First-principles data

Calculations on orthorhombic SrPdIn4 [Cmcm, #63] with hybrid DFT (HSE06) yield a density of states N(E) averaged over approximately E_F ± 0.4 eV of 0.333 states/eV per atom, a modulus of rigidity (Hill average) of 28.01 GPa, a Hill-averaged Young's modulus of 71.57 GPa, a ν (Hill average) of 0.278, a longitudinal wave speed c_L in a polycrystal of 3.534 km/s and an isotropic aggregate V_S of 1.961 km/s. With r2SCAN+D3(BJ)-ATM, we obtain for tetragonal HfIrRh2 [P4/mmm, #123] a density of states N(E) averaged over approximately E_F ± 0.4 eV of 0.784 states/eV per atom. With MGGAC, we obtain for an I-for-Te substitution (site 1 of 4) in triclinic HfZr2Se2Te4 [P1, #1] (1 out of 16) a density of states N(E) averaged over approximately E_F ± 0.4 eV of 0.268 states/eV per atom. Calculations on hexagonal TiTaMo2Co12 [P-6m2, #187] with hybrid DFT (HSE06) yield a density of states N(E) averaged over approximately E_F ± 0.4 eV of 0.483 states/eV per atom.